DFT results

Calculations on MgCdZnSe3(010) surface (Imm2, orthorhombic) (8.3 Å thick film) with DFT (PBEsol) yield a valence band maximum below the vacuum level of 5.88 eV.